{"compound": "Mg2SnSiAs4", "space_group": "I-4", "method": "MACE-MPA-0 (machine-learned potential)", "formation energy from the elements [eV atom⁻¹]": -0.31}